DFT (r2SCAN) run on tetragonal As3 Cu1 Pd4 Y2 (space group P-4m2) finished: number of 4d electrons per yttrium atom in filled states = 2.0, occupied Y 4d band center relative to the Fermi level = -2.70 eV, number of 4d electrons per palladium atom in filled states = 9.2, occupied Pd 4d band center relative to the Fermi level = -3.64 eV, number of 3d electrons per copper atom in filled states = 9.8, occupied Cu 3d band center relative to the Fermi level = -2.62 eV
r²SCAN+rVV10 run on trigonal C1 Nb2 Se2 (space group P-3m1) finished: B0 = 71 GPa